* TiZnGa in P63/mmc: r2SCAN+D3(BJ)-ATM E<sub>f</sub> -0.4 eV atom⁻¹
* Co<sub>2</sub>Pt<sub>2</sub>Rh<sub>3</sub> in R3m, #160: MACE-MPA-0 (machine-learned potential) E<sub>f</sub> 0.0 eV atom⁻¹
* PdIn<sub>2</sub>F<sub>5</sub> in P4/mmm, #123: r2SCAN E<sub>f</sub> -1.6 eV atom⁻¹
* TiMoSi<sub>2</sub>C<sub>4</sub> in P3m1, #156: r2SCAN E<sub>f</sub> 0.0 eV atom⁻¹